{"formula": "hexagonal BaGa4O7", "sg": "No. 176", "xc": "r2SCAN", "atomic volume [Å³/atom]": 12.8}